compound; symmetry; system; functional; work function Φ [eV]
Zn₃Al₅; P4/mmm; (001) slab, Al termination above Al, Al, Al and Al; r²SCAN; 4.3